Calculated properties

formula & symmetry & method & result & experimental value \\
\hline
MgZnAl$_{4}$O$_{8}$ & R3m & DFT-PBEsol & elastic stiffness c33 373.7 GPa; elastic stiffness c44 90.91 GPa; ν$_{H}$ 0.271; longitudinal wave velocity of the polycrystalline aggregate 9.104 km/s; transverse sound velocity v$_{t}$ of the polycrystalline aggregate 5.103 km/s; θ$_{D}$^el 800.5 K & - \\
YHfNbO$_{6}$ & P$\bar{3}$1c & DFT-PBEsol & elastic stiffness c33 167.3 GPa; elastic stiffness c44 78.42 GPa; ν$_{H}$ 0.298; longitudinal wave velocity of the polycrystalline aggregate 6.279 km/s; transverse sound velocity v$_{t}$ of the polycrystalline aggregate 3.370 km/s; θ$_{D}$^el 476.6 K & - \\
Mg$_{3}$AlB$_{8}$ & P6/mmm & DFT-r2SCAN & elastic stiffness c33 338.0 GPa; elastic stiffness c44 67.64 GPa; ν$_{H}$ 0.178; longitudinal wave velocity of the polycrystalline aggregate 11.13 km/s; transverse sound velocity v$_{t}$ of the polycrystalline aggregate 6.963 km/s; θ$_{D}$^el 1090 K & - \\
Sr2Zn2OSe2F2 & I4/mmm & DFT-PBEsol & elastic stiffness c33 74.93 GPa; elastic stiffness c44 31.34 GPa; ν$_{H}$ 0.307; longitudinal wave velocity of the polycrystalline aggregate 4.503 km/s; transverse sound velocity v$_{t}$ of the polycrystalline aggregate 2.376 km/s; θ$_{D}$^el 307.6 K & - \\
ScNbP$_{2}$ & R3m & DFT-PBEsol & elastic stiffness c33 253.7 GPa; elastic stiffness c44 122.5 GPa; ν$_{H}$ 0.245; longitudinal wave velocity of the polycrystalline aggregate 7.272 km/s; transverse sound velocity v$_{t}$ of the polycrystalline aggregate 4.224 km/s; θ$_{D}$^el 545.3 K & - \\
BeCu$_{2}$GeSe$_{4}$ & I$\bar{4}$2m & DFT-PBEsol & elastic stiffness c33 105.4 GPa; elastic stiffness c44 44.61 GPa; max. Γ phonon freq. (computed cell) 502.5 1/cm; ν$_{H}$ 0.306; longitudinal wave velocity of the polycrystalline aggregate 4.609 km/s; transverse sound velocity v$_{t}$ of the polycrystalline aggregate 2.434 km/s & - \\
BaMnGa$_{2}$Ge & P4/mmm & DFT-HSE06 & elastic stiffness c33 234.7 GPa; elastic stiffness c44 43.41 GPa; ν$_{H}$ 0.209; longitudinal wave velocity of the polycrystalline aggregate 5.016 km/s; transverse sound velocity v$_{t}$ of the polycrystalline aggregate 3.041 km/s; θ$_{D}$^el 366.0 K & - \\
HfAsP & P4/nmm & DFT-PBEsol & elastic stiffness c33 273.8 GPa; elastic stiffness c44 36.17 GPa; ν$_{H}$ 0.308; longitudinal wave velocity of the polycrystalline aggregate 4.755 km/s; transverse sound velocity v$_{t}$ of the polycrystalline aggregate 2.507 km/s; θ$_{D}$^el 324.8 K & - \\
CaAuZn2Si & I4mm & DFT-PBEsol & elastic stiffness c33 151.0 GPa; elastic stiffness c44 35.77 GPa; ν$_{H}$ 0.313; longitudinal wave velocity of the polycrystalline aggregate 4.319 km/s; transverse sound velocity v$_{t}$ of the polycrystalline aggregate 2.255 km/s; θ$_{D}$^el 285.0 K & - \\
TaNbVN$_{3}$ & P3 & DFT-PBEsol & elastic stiffness c33 660.5 GPa; elastic stiffness c44 176.4 GPa; ν$_{H}$ 0.256; longitudinal wave velocity of the polycrystalline aggregate 7.440 km/s; transverse sound velocity v$_{t}$ of the polycrystalline aggregate 4.258 km/s; θ$_{D}$^el 643.7 K & - \\
MgCd2O3 & P-3m1 & DFT-PBEsol & elastic stiffness c33 253.0 GPa; elastic stiffness c44 58.86 GPa; ν$_{H}$ 0.316; longitudinal wave velocity of the polycrystalline aggregate 5.748 km/s; transverse sound velocity v$_{t}$ of the polycrystalline aggregate 2.982 km/s; θ$_{D}$^el 436.2 K & - \\
TaB$_{2}$ (tantalum diboride) & P6$_{3}$/mmc & DFT-PBEsol & elastic stiffness c33 666.1 GPa; elastic stiffness c44 263.0 GPa; ν$_{H}$ 0.178; longitudinal wave velocity of the polycrystalline aggregate 7.307 km/s; transverse sound velocity v$_{t}$ of the polycrystalline aggregate 4.572 km/s; θ$_{D}$^el 704.7 K & TaB2 (P6/mmm): Debye temperature = 545 K \\